Computed values

Crystal	Symmetry	Case	Method	Ionisation energy [eV]	experiment
Ba4Bi2O	I4mm	(103) surface, ending in Ba over O, from the bulk band edges	r2SCAN+rVV10	2.97	-
monoclinic AgInO5S	#15	(100) surface, O termination above O and AgInOS, from the bulk band edges	HSE06	7.17	-
tetragonal AlHg2AgTe4	#121	(110) surface, AgAlTe2 termination above Te, from the bulk band edges	r2SCAN+rVV10	5.24	-
orthorhombic C14H16CuN6S2	#36	(110) surface, H termination above H (out of H2S), C, 2 H, N, HS (out of H2S) and 2 C, from the bulk band edges	HSE06	5.85	-
4H-Ge	P63/mmc	(10-11) surface, ending in Ge over Ge and Ge, from the bulk band edges	HSE06	4.57	Ge (phase not stated): ionisation energy = 4.8 eV (photothreshold)
BaGe2	Pnma	(100) surface, ending in Ba over Ge, from the bulk band edges	r2SCAN	3.33	-
cubic VTiF6	#225	(110) surface, 2 F termination above TiVF2, from the bulk band edges	HSE06	5.90	-
monoclinic Li4SeO5	#15	(110) surface, Li termination above O, from the bulk band edges	r2SCAN	5.99	-